initially bare ZrN(100), after adsorbing 7.2 Cl per nm², 0.84 nm² cell | r2SCAN+rVV10 | initial-state mean Bader charge of the surface zirconium atoms that go on to bond 1 added Cl 1.99 e | mean net atomic charge (Bader) after modification, surface Zr with 1 added Cl neighbours 2.24 e | mean d(Zr–N) of intact back bonds, pre-modification, surface Zr receiving 1 added Cl 2.268 Å | mean Zr–N back-bond length after modification, intact back bonds of surface Zr bonded to 1 added Cl 2.306 Å
clean SrO-terminated tetragonal SrTiO3(001) surface after substitution of 7.4 O nm⁻² by 2 Cl each, lateral cell area of 1.21 nm² | r2SCAN+rVV10 (remark: a rebuilt layer, which a real surface needn't reach) | initial-state mean Bader charge of the surface titanium atoms that go on to bond 1 added Cl 2.32 e | mean net atomic charge (Bader) after modification, surface Ti with 1 added Cl neighbours 2.28 e | mean d(Ti–O) of intact back bonds, pre-modification, surface Ti receiving 1 added Cl 1.958 Å | mean Ti–O back-bond length after modification, intact back bonds of surface Ti bonded to 1 added Cl 1.946 Å
a rearranged form of fluorinated α-Al2O3(1-102), with terminal F and bridging F, after adsorbing 3.3 HF per nm², 1.22 nm² cell | r2SCAN+rVV10 (remark: a rebuilt layer, which a real surface needn't reach) | initial-state mean Bader charge of the surface oxygen atoms that go on to bond 1 added H -1.71 e | mean net atomic charge (Bader) after modification, surface O with 1 added H neighbours -1.50 e | mean d(O–Al) of intact back bonds, pre-modification, surface O receiving 1 added H 1.767 Å | mean O–Al back-bond length after modification, intact back bonds of surface O bonded to 1 added H 1.913 Å
a rearranged form of bare C54-TiSi2(001), after adsorbing 7.7 I per nm², 1.57 nm² cell | r2SCAN+rVV10 (remark: a rebuilt layer, which a real surface needn't reach) | initial-state mean Bader charge of the surface titanium atoms that go on to bond 1 added I 1.23 e | mean net atomic charge (Bader) after modification, surface Ti with 1 added I neighbours 1.33 e | average intact back-bond distance to Si and Ti prior to modification, for surface Ti subsequently coordinated by 1 added I 2.632 Å | average intact back-bond distance to Si and Ti on the modified surface, for surface Ti coordinated by 1 added I 2.720 Å
initially bare 4H-SiC(11-20) after adsorption of 11.2 H per nm², lateral cell area of 1.07 nm² | r2SCAN+rVV10 | initial-state mean Bader charge of the surface silicon atoms that go on to bond 1 added H 2.75 e | mean net atomic charge (Bader) after modification, surface Si with 1 added H neighbours 2.89 e | mean d(Si–C) of intact back bonds, pre-modification, surface Si receiving 1 added H 1.794 Å | mean Si–C back-bond length after modification, intact back bonds of surface Si bonded to 1 added H 1.870 Å
GaN(0001) with 1.9 × 10¹⁴ HCl/cm² adsorbed on an initial termination of 75% Ga–NH2 and 25% Ga–NH3, lateral cell area of 1.05 nm² | r2SCAN+rVV10 (remark: a rebuilt layer, which a real surface needn't reach; the polar slab has an unscreened field) | initial-state mean Bader charge of the surface nitrogen atoms that go on to bond 1 added H -1.66 e | mean net atomic charge (Bader) after modification, surface N with 1 added H neighbours -1.49 e | mean d(N–Ga) of intact back bonds, pre-modification, surface N receiving 1 added H 1.949 Å | mean N–Ga back-bond length after modification, intact back bonds of surface N bonded to 1 added H 1.951 Å
I-covered TiN(100) at a coverage of 11.2 I atoms/nm², starting from the clean surface, lateral cell area of 0.71 nm² | r2SCAN+rVV10 (remark: a rebuilt layer, which a real surface needn't reach) | mean Bader charge before the modification, lifted surface Ti bonded to 6 I of the added atoms 1.84 e | mean Bader charge after the modification, lifted surface Ti bonded to 6 I of the added atoms 1.69 e
initially uncovered monoclinic-phase WO3 (001) facet following adsorption of 2.8 HBr per square nanometre, lateral cell area of 1.08 nm² | r2SCAN+rVV10 | initial-state mean Bader charge of the surface oxygen atoms that go on to bond 1 added H -0.80 e | mean net atomic charge (Bader) after modification, surface O with 1 added H neighbours -1.08 e
I/Rh(100) with 10.5 I atoms nm⁻² adsorbed on the originally clean surface, lateral cell area of 1.15 nm² | r2SCAN+rVV10 (remark: a rebuilt layer, which a real surface needn't reach; its electronic state is in doubt; r2SCAN+rVV10's magnetism here may be an artefact) | initial-state mean Bader charge of the surface rhodium atoms that go on to bond 2 added I -0.04 e | mean net atomic charge (Bader) after modification, surface Rh with 2 added I neighbours 0.01 e | mean Rh–Rh back-bond length before modification, for back bonds that stay intact, surface Rh bonded to 2 of the added I 2.649 Å | post-modification average Rh–Rh back-bond distance (unbroken bonds) at surface Rh sites with 2 added I 2.671 Å
Br/W(110) with 14.2 Br atoms nm⁻² adsorbed on the originally clean surface, lateral cell area of 0.85 nm² | r2SCAN+rVV10 (remark: a rebuilt layer, which a real surface needn't reach) | initial-state mean Bader charge of the surface tungsten atoms that go on to bond 2 added Br -0.07 e | mean net atomic charge (Bader) after modification, surface W with 2 added Br neighbours 0.30 e | mean W–W back-bond length before modification, for back bonds that stay intact, surface W bonded to 2 of the added Br 2.716 Å | post-modification average W–W back-bond distance (unbroken bonds) at surface W sites with 2 added Br 2.722 Å
initially bare Ag(111), after adsorbing 4.6 O per nm², 0.86 nm² cell | r2SCAN+rVV10 (remark: a rebuilt layer, which a real surface needn't reach) | initial-state mean Bader charge of the surface silver atoms that go on to bond 1 added O -0.02 e | mean net atomic charge (Bader) after modification, surface Ag with 1 added O neighbours 0.22 e | mean Ag–Ag back-bond length before modification, for back bonds that stay intact, surface Ag bonded to 1 of the added O 2.881 Å | post-modification average Ag–Ag back-bond distance (unbroken bonds) at surface Ag sites with 1 added O 2.863 Å
initially clean amorphous InGaZnO4 after adsorption of 12.0 HBr/nm², lateral cell area of 1.16 nm² | r2SCAN+rVV10 (remark: a rebuilt layer, which a real surface needn't reach; one patch of a glass that a learned potential made) | initial-state mean Bader charge of the surface oxygen atoms that go on to bond 1 added H -1.27 e | mean net atomic charge (Bader) after modification, surface O with 1 added H neighbours -1.28 e | mean length of the intact back bonds to Ga, In, Zn before the modification (surface O bonded to 1 H of the added atoms) 1.918 Å | mean length of the intact back bonds to Ga, In, Zn after the modification (surface O bonded to 1 H of the added atoms) 1.914 Å